Q: What does r²SCAN+U give for FeF<sub>3</sub> [Imma, orthorhombic]?
A: The altermagnetic (AM) stabilisation energy ΔE = min(E<sub>non</sub>-AM) − min(E<sub>AM</sub>) is 40.9 meV per magnetic atom.